First-principles data

Task: estimate the GGA-PBE result for Hf5SnN8 (space group R-3m) (ε_biax = -3% in the (0001) plane).
Answer: (0001) out-of-plane strain 2.464 %

Task: estimate the DFT-LDA result for platinum silicide (space group Pm-3m).
Answer: N(E) within ~0.2 eV of EF 0.324 states/eV per atom and energy relative to the Pnma phase 418.1 meV/atom

Q: What does rigid-ion Morse (force field) give for GeSi3O8 (space group P321) (P321 ordering, 50% unlike pairs)?
A: The relative energy vs. P3 ordering is 0.051 meV/atom.

Task: estimate the GGA-PBE result for MnCo2Ni (space group Pmm2).
Answer: unit-cell parameter a 2.522 Å, b lattice parameter 3.501 Å, lattice parameter c 5.040 Å, ρ_calc 8.638 g/cm³ and mean nearest-neighbour (NN) spacing 2.462 Å

Q: What does PBE0 give for Ag2ClI (space group P3m1)?
A: The calculated energy band gap is 2.43 eV.

Task: estimate the SCAN result for MnFeNi (space group Cm).
Answer: N(E) within ~0.4 eV of EF 1.011 states/eV per atom and largest on-site spin moment 2.824 μ_B

Task: estimate the GFN1-xTB (tight binding) result for 2H-SiGe.
Answer: calculated minimum vertical band gap 1.049 eV

Task: estimate the GFN1-xTB (tight binding) result for Al3PAs2 (space group Imm2).
Answer: compression modulus 68 GPa

Q: What does rev-vdW-DF2 give for PtTe (space group R-3m)?
A: The enthalpy of formation is -0.31 eV/atom.

Task: estimate the PBE0@PBE result for Al4GaAs5 (space group Cm) (uniaxial [001] strain of -1%).
Answer: calculated minimum vertical band gap 3.003 eV

Task: estimate the GGA-PBE result for TiWO4 (space group Cmmm) (uniaxial [001] strain of -2.4%).
Answer: N(E) within ~0.2 eV of EF 0.604 states/eV per atom, energy relative to the unstrained structure 6.115 meV/atom and uniaxial normal stress (compression negative) -7.312 GPa

Task: estimate the DFT-LDA result for Mo2SeTe3 (space group P3m1) (ε_biax = +1.2% in the (0001) plane).
Answer: hole conductivity effective mass (directional harmonic mean) 1.187 mₑ

Task: estimate the HSE06 hybrid DFT result for Cd3MgS2Se2 (space group Amm2) (ε_biax = -2.4% in the (010) plane).
Answer: calculated minimum vertical band gap 2.191 eV

Task: estimate the r2SCAN meta-GGA result for PdTiSi2 (space group Pmmm).
Answer: atomic volume 14.0 Å^3/atom

Task: estimate the revPBE+D3(BJ) result for L10 CuAu (space group P4/mmm) (ε_biax = -2% in the (001) plane).
Answer: N(E) within ~0.2 eV of EF 0.312 states/eV per atom and average electron speed at the Fermi level 10.73 10⁵ m/s

Q: What does PBE+U give for K2CrI6O18 (space group P-1)?
A: The largest on-site spin moment is 2.150 μ_B.